Calculations on V3Rh2Pt [P4/mmm, No. 123] with DFT-PBEsol yield an out-of-plane (c-axis) ρλ product of 7.495 10⁻¹⁶ Ω m², a Poisson's ratio (Hill) of 0.295, a v_L (polycrystal) of 6.114 km s⁻¹, a polycrystalline shear wave velocity of 3.295 km s⁻¹ and a Debye temperature (elastic) of 461.2 K.
With DFT-r2SCAN, we obtain for LaCuAlSi2 [I-4m2, No. 119] an out-of-plane (c-axis) ρλ product of 8.322 10⁻¹⁶ Ω m².
Calculations on niobium monoxide [Pm-3m, No. 221] (uniaxial ε_[111] = +1%, ε_⊥ = 0) with DFT-PBEsol yield an out-of-plane (c-axis) ρλ product of 10.38 10⁻¹⁶ Ω m², an energy difference ΔE with respect to the unstrained lattice of 1.572 meV per atom and a σ_uniaxial (tensile > 0) of 4.055 GPa.
With DFT-PBEsol, we obtain for NbNi2Zn3 [P4/mmm, No. 123] an out-of-plane (c-axis) ρλ product of 14.24 10⁻¹⁶ Ω m².
With DFT-PBEsol, we obtain for SrCuSi [P63/mmc] (remark: doubtful: two programs disagree under PBEsol) an out-of-plane (c-axis) ρλ product of 119.6 10⁻¹⁶ Ω m².
Calculations on SrLa2Zn3 [P4/mmm, No. 123] (in the CaLa2Zn3 lattice) with DFT-PBEsol yield an out-of-plane (c-axis) ρλ product of 22.80 10⁻¹⁶ Ω m².
Calculations on Y2PtNi [P4/mmm, No. 123] with r2SCAN+rVV10 yield an out-of-plane (c-axis) ρλ product of 9.374 10⁻¹⁶ Ω m².
With DFT-r2SCAN, we obtain for Ta2W2Ag [I4/mmm, No. 139] an out-of-plane (c-axis) ρλ product of 22.59 10⁻¹⁶ Ω m².